We ran r2SCAN on GaSbO4 (gallium antimonate) in No. 109 and found that its root-mean-square displacement of Ga along one axis at 298 K is 0.060 angstrom, its root-mean-square displacement of Sb along one axis at 298 K is 0.050 angstrom and its root-mean-square displacement of O along one axis at 298 K is 0.069 angstrom.
When AgMnO2 in No. 12 is calculated with r2SCAN+U, the root-mean-square displacement of Ag along one axis at 298 K is 0.104 angstrom, the root-mean-square displacement of Mn along one axis at 298 K is 0.079 angstrom and the root-mean-square displacement of O along one axis at 298 K is 0.088 angstrom.
We ran r2SCAN on EuClF in P4/nmm and found that its root-mean-square displacement of Eu along one axis at 298 K is 0.093 angstrom, its root-mean-square displacement of Cl along one axis at 298 K is 0.109 angstrom and its root-mean-square displacement of F along one axis at 298 K is 0.103 angstrom.
When La2NiMnO6 (lanthanum nickel manganite) in No. 14 is calculated with r2SCAN+U, the root-mean-square displacement of La along one axis at 298 K is 0.071 angstrom, the root-mean-square displacement of Ni along one axis at 298 K is 0.060 angstrom, the root-mean-square displacement of Mn along one axis at 298 K is 0.054 angstrom and the root-mean-square displacement of O along one axis at 298 K is 0.083 angstrom.
We ran r2SCAN on L12 TiRh3 and found that its root-mean-square displacement of Ti along one axis at 298 K is 0.071 angstrom and its root-mean-square displacement of Rh along one axis at 298 K is 0.059 angstrom.
We ran r2SCAN on hexagonal K2SiF6 in P63mc and found that its root-mean-square displacement of K along one axis at 298 K is 0.136 angstrom, its root-mean-square displacement of Si along one axis at 298 K is 0.108 angstrom and its root-mean-square displacement of F along one axis at 298 K is 0.142 angstrom.
We ran r2SCAN+U on V2O3F in No. 38 and found that its root-mean-square displacement of V along one axis at 298 K is 0.061 angstrom, its root-mean-square displacement of O along one axis at 298 K is 0.074 angstrom and its root-mean-square displacement of F along one axis at 298 K is 0.084 angstrom.
We ran r2SCAN+rVV10 on Pb2PdBr6 in No. 14 and found that its root-mean-square displacement of Pb along one axis at 298 K is 0.160 angstrom, its root-mean-square displacement of Pd along one axis at 298 K is 0.123 angstrom and its root-mean-square displacement of Br along one axis at 298 K is 0.150 angstrom.
We ran r2SCAN on Mo3Pd2N in P4132 and found that its root-mean-square displacement of Mo along one axis at 298 K is 0.057 angstrom, its root-mean-square displacement of Pd along one axis at 298 K is 0.061 angstrom and its root-mean-square displacement of N along one axis at 298 K is 0.066 angstrom.
We ran r2SCAN on BaGa2O4 (barium gallate) in No. 173 and found that its root-mean-square displacement of Ba along one axis at 298 K is 0.097 angstrom, its root-mean-square displacement of Ga along one axis at 298 K is 0.080 angstrom and its root-mean-square displacement of O along one axis at 298 K is 0.114 angstrom.
We ran r2SCAN+rVV10 on HfZr3S8 in No. 166 and found that its root-mean-square displacement of Hf along one axis at 298 K is 0.103 angstrom, its root-mean-square displacement of Zr along one axis at 298 K is 0.111 angstrom and its root-mean-square displacement of S along one axis at 298 K is 0.102 angstrom.
We ran r2SCAN on CuCrS2 in R3m and found that its root-mean-square displacement of Cu along one axis at 298 K is 0.129 angstrom, its root-mean-square displacement of Cr along one axis at 298 K is 0.074 angstrom and its root-mean-square displacement of S along one axis at 298 K is 0.078 angstrom.
We ran r2SCAN on GdLu7O12 in I212121 and found that its root-mean-square displacement of Gd along one axis at 298 K is 0.061 angstrom, its root-mean-square displacement of Lu along one axis at 298 K is 0.061 angstrom and its root-mean-square displacement of O along one axis at 298 K is 0.072 angstrom.
We ran r2SCAN on Zn2AlO2N in No. 36 and found that its root-mean-square displacement of Zn along one axis at 298 K is 0.078 angstrom, its root-mean-square displacement of Al along one axis at 298 K is 0.065 angstrom, its root-mean-square displacement of O along one axis at 298 K is 0.074 angstrom and its root-mean-square displacement of N along one axis at 298 K is 0.071 angstrom.
When α-magnesium bismuthide in No. 164 is calculated with r2SCAN+rVV10, the root-mean-square displacement of Mg along one axis at 298 K is 0.146 angstrom and the root-mean-square displacement of Bi along one axis at 298 K is 0.122 angstrom.
We ran r2SCAN+U on HoCrO3 in Pnma and found that its root-mean-square displacement of Ho along one axis at 298 K is 0.062 angstrom, its root-mean-square displacement of Cr along one axis at 298 K is 0.052 angstrom and its root-mean-square displacement of O along one axis at 298 K is 0.070 angstrom.
We ran r2SCAN on VN (vanadium nitride) in No. 109 and found that its root-mean-square displacement of V along one axis at 298 K is 0.041 angstrom and its root-mean-square displacement of N along one axis at 298 K is 0.053 angstrom.
We ran r2SCAN on LiCa2SiN3 in No. 14 and found that its root-mean-square displacement of Li along one axis at 298 K is 0.116 angstrom, its root-mean-square displacement of Ca along one axis at 298 K is 0.089 angstrom, its root-mean-square displacement of Si along one axis at 298 K is 0.068 angstrom and its root-mean-square displacement of N along one axis at 298 K is 0.086 angstrom.
When filled skutterudite LaFe4P12 is calculated with r2SCAN, the root-mean-square displacement of La along one axis at 298 K is 0.070 angstrom, the root-mean-square displacement of Fe along one axis at 298 K is 0.050 angstrom and the root-mean-square displacement of P along one axis at 298 K is 0.060 angstrom.
When VTe2 (vanadium ditelluride) in No. 12 is calculated with r2SCAN+rVV10, the root-mean-square displacement of V along one axis at 298 K is 0.117 angstrom and the root-mean-square displacement of Te along one axis at 298 K is 0.099 angstrom.
When Zn2MnTa2O8 in No. 15 is calculated with r2SCAN+U, the root-mean-square displacement of Zn along one axis at 298 K is 0.088 angstrom, the root-mean-square displacement of Mn along one axis at 298 K is 0.081 angstrom, the root-mean-square displacement of Ta along one axis at 298 K is 0.065 angstrom and the root-mean-square displacement of O along one axis at 298 K is 0.083 angstrom.
We ran r2SCAN on BaPdO3 in No. 185 and found that its root-mean-square displacement of Ba along one axis at 298 K is 0.097 angstrom, its root-mean-square displacement of Pd along one axis at 298 K is 0.072 angstrom and its root-mean-square displacement of O along one axis at 298 K is 0.092 angstrom.
When K2MnSe2 in No. 72 is calculated with r2SCAN+rVV10, the root-mean-square displacement of K along one axis at 298 K is 0.156 angstrom, the root-mean-square displacement of Mn along one axis at 298 K is 0.125 angstrom and the root-mean-square displacement of Se along one axis at 298 K is 0.139 angstrom.
We ran r2SCAN on Ca4AsPO in No. 107 and found that its root-mean-square displacement of Ca along one axis at 298 K is 0.106 angstrom, its root-mean-square displacement of As along one axis at 298 K is 0.089 angstrom, its root-mean-square displacement of P along one axis at 298 K is 0.094 angstrom and its root-mean-square displacement of O along one axis at 298 K is 0.105 angstrom.
When FeCo in No. 227 is calculated with r2SCAN, the root-mean-square displacement of Fe along one axis at 298 K is 0.060 angstrom and the root-mean-square displacement of Co along one axis at 298 K is 0.061 angstrom.
When MgFeF5 in P21/c is calculated with r2SCAN+U, the root-mean-square displacement of Mg along one axis at 298 K is 0.092 angstrom, the root-mean-square displacement of Fe along one axis at 298 K is 0.075 angstrom and the root-mean-square displacement of F along one axis at 298 K is 0.116 angstrom.
We ran r2SCAN on Na8Cu5O10 in No. 8 and found that its root-mean-square displacement of Na along one axis at 298 K is 0.133 angstrom, its root-mean-square displacement of Cu along one axis at 298 K is 0.091 angstrom and its root-mean-square displacement of O along one axis at 298 K is 0.109 angstrom.
We ran r2SCAN on Ca4TaN4 in P-1 and found that its root-mean-square displacement of Ca along one axis at 298 K is 0.089 angstrom, its root-mean-square displacement of Ta along one axis at 298 K is 0.066 angstrom and its root-mean-square displacement of N along one axis at 298 K is 0.092 angstrom.
We ran r2SCAN on Ba(N3)Cl in No. 11 and found that its root-mean-square displacement of Ba along one axis at 298 K is 0.105 angstrom, its root-mean-square displacement of N along one axis at 298 K is 0.127 angstrom and its root-mean-square displacement of Cl along one axis at 298 K is 0.121 angstrom.
We ran r2SCAN+rVV10 on ZrP2S7 in No. 70 and found that its root-mean-square displacement of Zr along one axis at 298 K is 0.098 angstrom, its root-mean-square displacement of P along one axis at 298 K is 0.105 angstrom and its root-mean-square displacement of S along one axis at 298 K is 0.119 angstrom.
We ran r2SCAN on HfMn6Ge6 in No. 191 and found that its root-mean-square displacement of Hf along one axis at 298 K is 0.069 angstrom, its root-mean-square displacement of Mn along one axis at 298 K is 0.061 angstrom and its root-mean-square displacement of Ge along one axis at 298 K is 0.070 angstrom.
We ran r2SCAN on Ba7Sc(BO3)6 in No. 148 and found that its root-mean-square displacement of Ba along one axis at 298 K is 0.104 angstrom, its root-mean-square displacement of Sc along one axis at 298 K is 0.081 angstrom, its root-mean-square displacement of B along one axis at 298 K is 0.092 angstrom and its root-mean-square displacement of O along one axis at 298 K is 0.113 angstrom.